Calculated properties

We ran DFT (r2SCAN) on an In atom occupying a Sn lattice site in Cu3Sn (space group P6_3/mmc) (1 in every 6 substituted) and found that its energy of substitution is -0.12 eV.

We ran DFT-PBEsol on the (110) face of sinoite (Si2N2O) (d_slab = 14.1 Å) and found that its electron affinity is 3.01 eV.

When P substituting for O (site 3 of 4) in ZnSiO3 (space group Imm2) (1 in 30) is calculated with r²SCAN+D3(BJ), the total spin magnetic moment of the cell is 1 Bohr magnetons and the largest on-site spin moment is 0.292 Bohr magnetons.

We ran DFT (r2SCAN) on the (11-20) face of Ga2AsSb (space group R3m) (d_slab = 6.3 Å) and found that its ionization energy is 4.98 eV.

When a N atom occupying an O lattice site (next to 3 Ca and 3 Sr) in Sr2CaO3 (space group P-3m1) (biaxially strained by -2.4% in the (0001) plane ({111} in cubic notation), substituted fraction 1/12) is calculated with DFT-PBE, the lattice parameter along the a axis is 3.508 Å, the lattice parameter c is 9.008 Å, the avg. dopant–NN distance (6 neighbors) is 2.535 Å and the relative variation of the volume per atom is 0.729 %.

When the (100) face of B19 MoPt (d_slab = 9.0 Å) is calculated with DFT-PBE, the work function Φ is 5.11 eV.

When a 2D slab of PtTa2S2Se4 is calculated with DFT-PBEsol (remark: doubtful), the work function Φ is 5.35 eV.

We ran revPBE on an Al atom occupying a Si lattice site (site 5 of 5) in Ge3Si5 (space group Pm) (1 in every 20 substituted) (remark: doubtful: it includes the strain energy of another functional's geometry) and found that its energy of substitution is 0.54 eV.